DFT results

## K2Au2SnS4 (space group P-1)
HSE06 results
remark: it relaxed far from the starting structure
formation energy: -0.78 eV per atom